Computed values

[transition-state theory on PBEsol with r2SCAN+rVV10's prefactor] single Ru adatom on Mo(110) with Ti in a quarter of its top layer (remark: not checked against measurements; the added element's arrangement is assumed): rate constant k_hop(25 °C) per path, easiest direction = 0.012 s⁻¹, rate constant k_hop(100 °C) per path, easiest direction = 8.5 s⁻¹, rate constant k_hop(250 °C) per path, easiest direction = 15000 s⁻¹, rate constant k_hop(400 °C) per path, easiest direction = 990000 s⁻¹
[transition-state theory on RPBE with r2SCAN+rVV10's prefactor] Al adatom on Cu(100) (remark: the same calculation in r2SCAN+rVV10 missed its lab check on barriers): rate constant k_hop(25 °C) per path, easiest direction = 50000 s⁻¹, rate constant k_hop(100 °C) per path, easiest direction = 2.1e+06 s⁻¹, rate constant k_hop(250 °C) per path, easiest direction = 1.5e+08 s⁻¹, rate constant k_hop(400 °C) per path, easiest direction = 1.6e+09 s⁻¹
[transition-state theory on PBEsol with r2SCAN+rVV10's prefactor] a single Mo adatom on W(110) with Sn in a quarter of its top layer (remark: not checked against measurements; the added element's arrangement is assumed): rate constant k_hop(25 °C) per path, easiest direction = 2.6e-20 s⁻¹, rate constant k_hop(100 °C) per path, easiest direction = 7.7e-14 s⁻¹, rate constant k_hop(250 °C) per path, easiest direction = 1.8e-06 s⁻¹, rate constant k_hop(400 °C) per path, easiest direction = 0.022 s⁻¹
[transition-state theory on RPBE with r2SCAN+rVV10's prefactor] a single Ru adatom on Ir(111) under 3% of biaxial tension (remark: not checked against measurements; functionals disagree on its spin): rate constant k_hop(25 °C) per path, easiest direction = 5200 s⁻¹, rate constant k_hop(100 °C) per path, easiest direction = 310000 s⁻¹, rate constant k_hop(250 °C) per path, easiest direction = 3.3e+07 s⁻¹, rate constant k_hop(400 °C) per path, easiest direction = 4.3e+08 s⁻¹
[transition-state theory on RPBE] a single Au adatom on two layers of pseudomorphic Au on Ru(0001) (remark: not checked against measurements; the adatom is metastable, as it's lower once it enters or rearranges the surface; the added element's arrangement is assumed; the prefactor is assumed, and may be tenfold off; only a scale, as the barrier is under 3 kT): rate constant k_hop(400 °C) per path, easiest direction = 1.2e+12 s⁻¹
[transition-state theory on RPBE with PBEsol's prefactor] single Ru adatom on one layer of pseudomorphic Ir on Rh(111) (remark: not checked against measurements; functionals disagree on its spin; the added element's arrangement is assumed): rate constant k_hop(25 °C) per path, easiest direction = 5.4e+07 s⁻¹, rate constant k_hop(100 °C) per path, easiest direction = 5e+08 s⁻¹, rate constant k_hop(250 °C) per path, easiest direction = 6.3e+09 s⁻¹, rate constant k_hop(400 °C) per path, easiest direction = 2.6e+10 s⁻¹
[transition-state theory on r2SCAN+rVV10 with RPBE's prefactor] Fe adatom on Co(0001) (remark: this method missed its lab check on barriers): rate constant k_hop(25 °C) per path, easiest direction = 3.7e+10 s⁻¹, rate constant k_hop(100 °C) per path, easiest direction = 8.6e+10 s⁻¹
[transition-state theory on r2SCAN+rVV10] Pt adatom on Ta(110) (remark: this method missed its lab check on barriers): rate constant k_hop(25 °C) per path, easiest direction = 5.9 s⁻¹, rate constant k_hop(100 °C) per path, easiest direction = 1100 s⁻¹, rate constant k_hop(250 °C) per path, easiest direction = 410000 s⁻¹, rate constant k_hop(400 °C) per path, easiest direction = 1.1e+07 s⁻¹
[transition-state theory on RPBE with rev-vdW-DF2's prefactor] single Ni atom adsorbed on the bare Ta-terminated θ-TaN(0001) surface (remark: the same calculation in r2SCAN+rVV10 missed its lab check on barriers): rate constant k_hop(25 °C) per path, easiest direction = 1.9e+07 s⁻¹, rate constant k_hop(100 °C) per path, easiest direction = 2.1e+08 s⁻¹, rate constant k_hop(250 °C) per path, easiest direction = 3.2e+09 s⁻¹, rate constant k_hop(400 °C) per path, easiest direction = 1.5e+10 s⁻¹
[transition-state theory on r2SCAN+rVV10] Ge/TiN(100) (single adatom, bare surface) (remark: this method missed its lab check on barriers): rate constant k_hop(25 °C) per path, easiest direction = 0.0028 s⁻¹, rate constant k_hop(100 °C) per path, easiest direction = 2.7 s⁻¹, rate constant k_hop(250 °C) per path, easiest direction = 6800 s⁻¹, rate constant k_hop(400 °C) per path, easiest direction = 530000 s⁻¹